First-principles data

Q: What does B3LYP-D4/C-PCM with no outer waters give for the aqueous species TeO3²⁻ (trigonal-pyramidal coordination, total spin 0)?
A: The length of the terminal Te–oxo bond is 1.904 Å.